Calculated properties

crystal & symmetry & theory & remark & ΔE_mix vs. C2/m Hf5N5O2 and C2/m Hf5N5S2 [meV atom⁻¹] \\
\hline
Hf5N5SO & Cm & SCAN & doubtful: it includes the strain energy of another functional's geometry & 45.02 \\